First-principles data

crystal	space group	case	theory	remark	result
MgPb2SnSe2S2	Cm	1 + 1 superlattice	MACE-MPA-0 (machine-learned potential)	-	cell volume per atom 25.8 Å³ per atom
tetragonal Ag<sub>8</sub>InSbBi<sub>2</sub>	P-4m2	1 + 1 superlattice	PET-OMAD-S (machine-learned potential)	-	cell volume per atom 20.3 Å³ per atom
orthorhombic Co<sub>2</sub>AlGaGe<sub>2</sub>	Pmc2<sub>1</sub>	1 + 1 superlattice	PET-OMat-S (machine-learned potential)	-	cell volume per atom 14.8 Å³ per atom
hexagonal ordered Mo<sub>0.5</sub>W<sub>0.5</sub>N<sub>2</sub>	P-6m2	1 + 1 superlattice	DFT (r2SCAN)	-	hole effective mass m<sub>h</sub>* harmonically averaged over directions 0.425 m_0
tetragonal Ti<sub>2</sub>Ta<sub>2</sub>NbWCo<sub>2</sub>	P-4m2	1 + 1 superlattice	DFT (r2SCAN)	-	crystal density 11.71 g cm⁻³; average nearest-neighbor distance ⟨d<sub>NN</sub>⟩ 2.694 Å; unit-cell edge length a 4.404 Å; length of lattice vector c 6.228 Å; average distance between Nb and its 8 nearest neighbours 2.702 Å; average distance between W and its 8 nearest neighbours 2.692 Å
Cu2SnSb	P-6m2	-	vdW-DF-cx	-	theoretical E<sub>gap</sub> 0.00 eV
rhombohedral MgCdGe<sub>2</sub>P<sub>4</sub>	R3m	2 + 2 superlattice	AM05	doubtful: it includes the strain energy of another functional's geometry	ΔH<sub>f</sub> -0.02 eV atom⁻¹
NbS<sub>2</sub>H	-	sheet, two layers, parallel, S over S	HSE03	-	theoretical minimum direct band gap 3.090 eV
tetragonal Pt<sub>3</sub>Rh<sub>3</sub>Mg<sub>4</sub>In<sub>2</sub>	P4/mmm	1 + 1 superlattice	PET-OMat-S (machine-learned potential)	-	second-order elastic constant C<sub>44</sub> 77.48 GPa; Poisson's ratio from the Hill-averaged bulk and shear moduli 0.316; polycrystalline longitudinal sound velocity 4.316 km s⁻¹; speed of sound (shear waves, polycrystal) 2.241 km s⁻¹; Debye temperature from elastic constants 295.1 K
monoclinic Hg<sub>2</sub>ZnCdS<sub>4</sub>	Pm	2 + 2 superlattice	Stillinger-Weber (force field)	-	G<sub>H</sub> 27.57 GPa; E<sub>VRH</sub> 73.07 GPa; Poisson's ratio from the Hill-averaged bulk and shear moduli 0.325; polycrystalline longitudinal sound velocity 4.138 km s⁻¹; speed of sound (shear waves, polycrystal) 2.107 km s⁻¹; Debye temperature from elastic constants 244.9 K
monoclinic YLuBi<sub>2</sub>O<sub>8</sub>	C2	1 + 1 superlattice	hybrid DFT (HSE06)	-	crystal density 8.693 g cm⁻³; average nearest-neighbor distance ⟨d<sub>NN</sub>⟩ 2.059 Å; unit-cell edge length a 7.245 Å; unit-cell parameter b 11.08 Å; length of lattice vector c 5.211 Å; conventional unit-cell parameter β 132.3 deg
monoclinic ordered Ba<sub>0.5</sub>Sr<sub>0.5</sub>S<sub>3</sub>	Pc	2 + 2 superlattice	PET-MAD-S 1.6 (machine-learned potential)	-	G<sub>H</sub> 9.28 GPa; E<sub>VRH</sub> 25.32 GPa; Poisson's ratio from the Hill-averaged bulk and shear moduli 0.364; polycrystalline longitudinal sound velocity 3.673 km s⁻¹; speed of sound (shear waves, polycrystal) 1.699 km s⁻¹; Debye temperature from elastic constants 190.1 K